Formula; Symmetry; Case; Theory; Result
AgBr2; C2/m, no. 12; wavelength: 633, thickness: 10; r2SCAN meta-GGA; "color coordinate b* 13; C* (CIE L*C*h) 13; flat-surface solar absorptance 60 %; luminous transmittance in daylight (10 nm film) 74 %; photon-energy span of the hyperbolic band 1.36 eV; reflectance difference between polarizations at 633 nm 51 points"
TaHg2LiF8; P-1, no. 2; -; HSE06 hybrid DFT; E_form -2.7 eV/atom
ThLa2; R3m, no. 160; -; r2SCAN meta-GGA; "mass density 7.99 g cm⁻³; atomization energy per atom 4.55 eV/atom"
Ca2AsI; R-3m, no. 166; -; rev-vdW-DF2; calculated smallest direct band-gap energy Eg,dir 1.78 eV
Zn15Cu8Te6; P-4m2, no. 115; -; r2SCAN meta-GGA; total magnetic moment per atom 0.0 μB per atom
TlICl; I4/mmm, no. 139; -; r2SCAN+rVV10; "ω_max at Γ (LO shift excluded) 188 cm-1; position of the strongest Raman peak between 150 and 450 cm⁻¹ 167 cm-1; dS/dΩ of the strongest Raman line within 150–450 cm⁻¹ 6656.0 10⁻⁹ per cm and steradian; total Raman scattering efficiency in the 150–450 cm⁻¹ range (excluding LO modes) 12782.1 10⁻⁹ per cm and steradian; area fraction of the most intense Raman band in the 150–450 cm⁻¹ range among all bands above 50 cm⁻¹ (excluding longitudinal modes) 46 %"
GaMg2CaN3; R3m, no. 160; -; r2SCAN, for one domain at 0 K; magnitude of the longitudinal piezoelectric coefficient d33 along c 2.4 pC/N
La3Si2As2; R-3m, no. 166; -; r2SCAN+rVV10; total magnetic moment per atom 0.0 μB per atom